Calculated properties

Compound	Symmetry	System	Functional	Remark	Result
rhombohedral LiCa3Ru2Ga6	R3m	-	PET-OMat-S (machine-learned potential)	-	B0 72 GPa
tetragonal BaMgTiSe4	P4/nbm	-	DFT (PBEsol)	-	harmonic mean of the directional hole effective masses 1.110 m_0; VRH shear modulus G 11.17 GPa; VRH Young's modulus 29.39 GPa; elastic tensor component C11 49.24 GPa; elastic tensor component C12 12.88 GPa
Tl2ZnGeS4	I-42m	on the lattice of Tl2CdGeS4	r2SCAN meta-GGA	without LO-TO splitting	maximum zone-center phonon frequency (no LO-TO splitting) 378 cm⁻¹
beta-HfMo2O8	C2/c	-1% biaxial strain in the (001) plane	r²SCAN+rVV10	-	strain energy per atom 1.816 meV/atom; mean in-plane stress σ∥ (positive = tensile) -2.322 GPa
orthorhombic ordered Sn0.5Ge0.5	Imm2	+2.25% shear, axes [010] and [100]	r2SCAN meta-GGA	-	strain energy per atom 1.249 meV/atom; σ_shear 0.616 GPa
tetragonal SrPt2ZnMg	I-4m2	-	r²SCAN+SOC	-	density of states within about 0.2 eV of the Fermi energy 0.354 states/eV per atom
Sr2CrNbO6	C2/m	at 6 GPa	MACE-MPA-0 (machine-learned potential)	not the ground state	min. optical phonon freq. at Γ (imag. as negative) 47.38 cm⁻¹
trigonal MgCd3Hg2S6	P3m1	-0.8% axial strain in the [11-20] direction	HSE06 hybrid DFT	-	calculated min. direct gap 1.335 eV; strain energy per atom 0.266 meV/atom; uniaxial stress σ (positive in tension) -0.422 GPa
CdMgSTe	Pmm2	-0.75% biaxial strain in the (100) plane	revPBE0	-	calculated min. direct gap 2.623 eV
orthorhombic LiRhF4	Cmmm	-	DFT (PBEsol)	-	volume 11.4 A^3/atom
rhombohedral B3AlP2As2	R3m	-	DFT (PBEsol)	-	E_form -0.08 eV per atom
K2Cd2OSe2	C2/m	-	SevenNet-0 (machine-learned potential)	-	volume 26.8 A^3/atom
InGaPAs	Pmm2	-	PBEsol+D3(BJ)	-	calculated band-gap energy 0.28 eV
tetragonal FeCd2Ag	P4/mmm	(001) biaxial strain, ε = +2%	r2SCAN meta-GGA	-	density of states within about 0.2 eV of the Fermi energy 0.462 states/eV per atom; Fermi-surface average of vF 6.433 10⁵ m/s; spin polarization near EF -39.81 %; largest single-site spin moment (m_max) 3.047 μ_B; strain energy per atom 1.510 meV/atom; mean in-plane stress σ∥ (positive = tensile) 0.689 GPa
orthorhombic Fr2CuAgTiS4	C222	-	HSE06 hybrid DFT	-	ρ_calc 5.233 g/cm^3; average nearest-neighbour interatomic distance 2.617 angstrom; length of lattice vector a 6.147 angstrom; cell length b 14.22 angstrom; c-axis lattice parameter 5.762 angstrom; average nearest-neighbor distance at the 3-coordinate S site 2.417 angstrom
monoclinic FeCo3Pd2	P2/m	-	HISS	doubtful: the cell isn't fully relaxed	net magnetization 1.79 Bohr magnetons per atom
LuSbO3	R3m	-	rVV10	-	harmonic mean of the directional hole effective masses 2.129 m_0
orthorhombic MnFe2	Cmcm	-	PET-OMat-S (machine-learned potential)	-	VRH shear modulus G 134.1 GPa; VRH Young's modulus 331.3 GPa; Poisson's ratio (Hill) 0.235; speed of sound (longitudinal, polycrystalline) 6.559 km s⁻¹; polycrystalline transverse sound velocity 3.860 km s⁻¹; θD from the mean sound velocity 586.4 K
Ti2WCu6	P6/mmm	-	LDA (VWN)	-	density of states within about 0.2 eV of the Fermi energy 0.386 states/eV per atom
orthorhombic ordered CdCl1.5Br0.5	Pmm2	-	r²SCAN+D3(BJ)	without LO-TO splitting	maximum zone-center phonon frequency (no LO-TO splitting) 245 cm⁻¹
tetragonal ordered Ta2Ge0.5Si0.5	I422	-	r2SCAN meta-GGA	-	density of states within about 0.2 eV of the Fermi energy 0.522 states/eV per atom; direction-averaged ωp 3.562 eV; ωp (basal plane) 3.308 eV; free-carrier plasma energy in the c direction 4.023 eV; directionally averaged resistivity–mean free path product 16.72 10⁻¹⁶ Ω m²; bulk resistivity × MFP, basal plane 18.59 10⁻¹⁶ Ω m²
cubic ZrIrPdAl	F-43m	-	DFT (PBEsol)	-	density of states within about 0.2 eV of the Fermi energy 0.562 states/eV per atom; Fermi-surface average of vF 4.474 10⁵ m/s; direction-averaged ωp 4.545 eV; directionally averaged resistivity–mean free path product 11.99 10⁻¹⁶ Ω m²
rhombohedral TlO3Br	R3m	-	r2SCAN meta-GGA	-	relative permittivity εr (electronic contribution, averaged over directions) 3.643; isotropically averaged refractive index n(λ → ∞) 1.909; birefringence n∥ − n⊥ relative to the optic axis -0.170
monoclinic BeZnTe2	Cm	-	HSE06 hybrid DFT	-	volume 25.5 A^3/atom